Computed values

Calculations on an ultrathin sheet of InAl2Se2S with HSE06@PBE yield a computed electronic band gap of 2.6 eV.

With GGA-PBEsol, we obtain for a (10-10)-oriented Cr2C surface (space group P-3m1) (4.9 Å film) (remark: doubtful) a computed electronic band gap of 0.0 eV.

Calculations on TlZn (space group Amm2) with GGA-PBEsol yield a computed electronic band gap of 0.0 eV.

With PW91, we obtain for L12 AuCu3 (space group Pm-3m) a computed electronic band gap of 0.0 eV. Experimentally, it has a band gap of 0 eV (a metal, no gap).